Crystal  Symmetry  Case  Theory  Remark  Result
KVSe2O8  C2/m  -  HSE06  -  total magnetic moment per atom 0.17 μ_B/atom
Mg2Y6N  Fm-3m  -  r2SCAN  -  formation enthalpy -0.46 eV per atom
ordered Mo0.5W0.5S1.75Te0.25  P3m1  -0.8% uniaxial strain parallel to [11-20]  rev-vdW-DF2  doubtful: two programs disagree under rev-vdW-DF2  conduction-band effective mass 0.71 m_0
V3Mo5  Im-3m  -  r2SCAN  -  cell volume per atom 14.7 Å³ per atom
MgV2O4  R3m  -  SCAN+rVV10  not the ground state  total magnetic moment per atom 0.57 μ_B/atom
TaV3Ge8  Immm  -  PBEsol  -  cell volume per atom 14.8 Å³ per atom
C5H4N2O3S2  P-1  P = 0.5 GPa  rVV10  -  lowest zone-center optical phonon frequency (negative if imaginary) 65.99 cm^-1
Ca3Ag4In2  C2/m  -1.2% uniaxial strain parallel to [100]  PBEsol  -  cell volume per atom 23.6 Å³ per atom